When the ligand transfer F* + SOCl2 → Cl* + SOFCl, which hands Cl to a top Al atom (originally bonded to 5 F) on α-AlF3(01-12) at its fivefold site (1.92 nm² cell) is calculated with r²SCAN+rVV10 (remark: the ligand ends on another atom), the Cl-Al distance of the target bond in the product is 3.80 Å.